crystal, space group, functional, Pt-site Vzz [×10²¹ V/m²], asymmetry parameter of the electric field gradient at Pt
Nb2PtAl3, P63/mmc, DFT (r2SCAN), 7.36, 0.00